First-principles data

| Crystal | Symmetry | Functional | ΔH_mix relative to K₂TaNbO₆ (Fm3̄m) and Na₂TaNbO₆ (Fm3̄m) [meV atom⁻¹] |
|---|---|---|---|
| cubic ordered K₀.₅Na₀.₅Ta₀.₅Nb₀.₅O₃ | F4̄3m | SevenNet-l3i5+D3(BJ) (machine-learned potential) | 1.399 |